Simulation summary

Crystal  Functional  Remark  Shortest Ti–Si bond length between adsorbate and surface [Å]  Shortest adsorbate-surface Ti-Ti bond length [Å]  Shortest N–Ti bond length between adsorbate and surface [Å]  Shortest C–Ti bond length between adsorbate and surface [Å]  d$_{max}$(Ti-N) within the adsorbate [Å]  d$_{max}$(C-N) within the adsorbate [Å]
Ti(cyclo[CCHCHCHCH])(N(CH3)2)3 adsorbed on Si/Ti-terminated C54-TiSi2(131) (axes a < b < c)  rev-vdW-DF2  an adsorbate's ring lies on the surface, and has nearly left its metal; some starts fell apart, so it may be short-lived  2.90  3.07  2.12  2.34  2.11  1.48